Within r2SCAN+D3(BJ), a (110) slab of tetragonal Al3RhRu2 [P4/mmm, tetragonal] (film thickness 6.3 Å) is found to have a surface energy of 2.8 J/m².
A (010) slab of monoclinic RbCsO2Cl [Cm, monoclinic] (film thickness 4.9 Å) was studied in DFT-r2SCAN, where its mean distance to the nearest neighbour equals 2.313 Å, its distance between the film's outermost nuclei equals 2.737 Å and its shortest distance between two atoms equals 1.334 Å.
Neutral Ge on the As site (GeAs) (site 4 of 4) in a sheet of GeAs2 (48-atom supercell) was studied in DFT-HSE06, where its calculated widest gap near the Fermi level equals 0.670 eV, its calculated gap between filled and empty levels equals 0.656 eV, its net spin moment of the cell equals 1 μB and its largest spin moment on one atom equals 0.269 μB.
Within r2SCAN+SOC, a neutral Ag interstitial in Au4Ag [I4/mmm] (25-atom cell) is found to have a density of states within about 0.4 eV of the Fermi level of 0.255 states/eV per atom.
Within Stillinger-Weber (force field), monoclinic Zn2HgCdS3Se [Cm, monoclinic] is found to have a shear modulus (Hill average) of 31.08 GPa, a Young's modulus (Hill average) of 81.31 GPa, a highest zone-centre vibration of the computed cell of 428.8 cm⁻¹, an energy of mixing from Hg2Zn2S3Se and Cd2Zn2S3Se in the Cm structure of 2.525 meV/atom, a Poisson's ratio (Hill average) of 0.308 and a longitudinal speed of sound in a polycrystal of 4.493 km/s.
Hf2TaTiV4Ge4 [Amm2] was studied in DFT-PBEsol, where its formation energy equals -0.6 eV per atom.
Within WC, Pb substituting for In (site 3 of 3) in Au2In3Sb [P-4m2] (16.7% Pb) is found to have a density of states within about 0.4 eV of the Fermi level of 0.380 states/eV per atom.
orthorhombic BaHOI [Pnma, orthorhombic] was studied in SOGGA, where its calculated widest gap near the Fermi level equals 3.840 eV and its calculated gap between filled and empty levels equals 3.840 eV.
Li2YLuF8 [I-4] was studied in DFT-PBEsol, where its transverse speed of sound in a polycrystal equals 2.551 km/s and its elastic Debye temperature equals 375.8 K.
The (10-10) surface of Ti2SnO6 [P-31m] (13.0 Å film) was studied in optPBE-vdW, where its ionization potential equals 6.8 eV.
Neutral interstitial Al (Al_{i}) in tetragonal AlNi3Y2Si4 [P-4m2, tetragonal] (30 atoms per supercell, pure elements as reference) was studied in N12 (remark: doubtful: it includes the strain energy of another functional's geometry), where its formation energy equals 2.7 eV.
A (100) slab of tetragonal Pb5SSe4 [I4/m, tetragonal] (film thickness 9.6 Å) was studied in DFT-PBEsol, where its ionization potential equals 4.6 eV.
monoclinic VCaRbI4Cl2 [C2, monoclinic] was studied in DFT-r2SCAN, where its net magnetic moment equals 0.2 μB per atom.
A (100) slab of monoclinic InAg5Au4 [C2/m, monoclinic] (film thickness 14.5 Å) was studied in HSE12 (remark: doubtful: the k-mesh, or the interpolation on it, may be too coarse), where its work function equals 4.4 eV.
Within HSE12, a (110) slab of tetragonal AuKC2 [P4/mmm, tetragonal] (film thickness 14.9 Å) (remark: doubtful: it includes the strain energy of another functional's geometry) is found to have a surface energy of 0.1 J/m².
Within r2SCAN+D4, neutral P on the Cu site (PCu) (site 2 of 2) in triclinic Cu2MgP2O8 [P1, triclinic] (26 atoms per supercell, pure elements as reference) (remark: doubtful: it includes the strain energy of another functional's geometry) is found to have a formation energy of 1.0 eV.
The (001) surface of LaRhBN [P4/nmm] (14.9 Å film) was studied in DFT-PBEsol, where its surface energy equals 1.0 J/m².
Within DFT-r2SCAN, the (001) surface of Ni2GeSi [P21/m] (5.7 Å film) is found to have a work function of 4.4 eV.
Within DFT-HSE06, monoclinic Sc4Y3LaO12 [Pm, monoclinic] is found to have a calculated widest gap near the Fermi level of 6.184 eV and a calculated gap between filled and empty levels of 6.184 eV.
Within DFT-r2SCAN, a neutral Cu vacancy defect (VCu) (site 2 of 3) in monoclinic Al5Cu7Zr [Cm, monoclinic] (26 atoms per supercell, pure elements as reference) is found to have a formation energy of 1.6 eV.
hexagonal RuYP [P-62m, hexagonal] was studied in DFT-r2SCAN, where its density of states within about 0.4 eV of the Fermi level equals 0.301 states/eV per atom.
Within MVS, an In atom occupying a Si lattice site (InSi) (site 2 of 2) in trigonal Pd2Si [P31m, trigonal] (1-in-9 replacement) is found to have a density of states within about 0.4 eV of the Fermi level of 0.245 states/eV per atom.
Within DFT-HSE06, MgAgCl3 [P21/m] is found to have a calculated band gap of 4.3 eV.
A (10-10) slab of hexagonal Al3Ni2PdHf3 [P-62m, hexagonal] (film thickness 6.0 Å) was studied in r2SCAN+rVV10 (remark: doubtful: it includes the strain energy of another functional's geometry), where its surface energy equals 2.6 J/m².
Within r2SCAN+rVV10, a neutral He interstitial in Ca2FeSbO6 [P21/c] (40-atom cell) (remark: not the ground state) is found to have a net spin moment of the cell of 20 μB and a largest spin moment on one atom of 4.059 μB.
Within BLYP, the (100) surface of SrIr2Si2 [I4/mmm] (12.3 Å film) is found to have a density of states within about 0.2 eV of the Fermi level of 0.467 states/eV per atom.
Within DFT-r2SCAN, neutral interstitial Cl (Cl_{i}) in tetragonal RhCs2F4Cl2 [I4/mmm, tetragonal] (36-atom supercell) is found to have a net spin moment of the cell of 3 μB and a largest spin moment on one atom of 0.648 μB.
A two-dimensional (2D) nanosheet of trigonal BiSeBr [P3m1, trigonal] (2-layer-thick film) was studied in r2SCAN+D3(BJ), where its mean electron effective mass equals 0.28 electron masses.
tetragonal GaPdRuHf [I-4m2, tetragonal] was studied in DFT-PBEsol, where its elastic constant C13 equals 164.8 GPa, its elastic constant C33 equals 269.0 GPa, its elastic constant C44 equals 88.39 GPa, its Poisson's ratio (Hill average) equals 0.335, its longitudinal speed of sound in a polycrystal equals 4.889 km/s and its transverse speed of sound in a polycrystal equals 2.434 km/s.
Within PBEsol+D3(BJ), Br substituting for Se in Se [Pm-3m] (1 in 32) (remark: doubtful: it includes the strain energy of another functional's geometry) is found to have a substitution energy of -0.2 eV.
monoclinic W4CrSc [Cm, monoclinic] was studied in DFT-r2SCAN, where its formation energy equals 0.2 eV per atom.
Zr substituting for V in VW [Pm-3m] (1 in 16) was studied in r2SCAN+SOC, where its density of states within about 0.4 eV of the Fermi level equals 0.915 states/eV per atom.